Computed values

At the GGA-PBEsol level, V<sub>Cd</sub><sup>0</sup> in PbCdCs<sub>2</sub>F<sub>6</sub> (Fm-3m) (40-atom simulation cell) shows an average outward displacement of the defect's nearest neighbors of 0.179 angstrom and a maximum atomic displacement in the host lattice of 0.213 angstrom.

According to GGA-PBE, the (11-20) Ga<sub>2</sub>NP surface (P3m1) (5.3 Å thick) has an ionisation energy of 5.40 eV.

According to GGA-PBE, HfW2TiO8 (P2/m) has a DOS within ~0.4 eV of E<sub>F</sub> of 0.532 states/eV per atom.

At the r²SCAN level, the (010) PtRu<sub>5</sub> surface (Pmmn) (6.4 Å thick) shows an average nearest-neighbour interatomic distance of 2.597 angstrom, a separation of the film's two opposite outermost atomic planes of 4.319 angstrom and a minimum interatomic distance of 2.578 angstrom.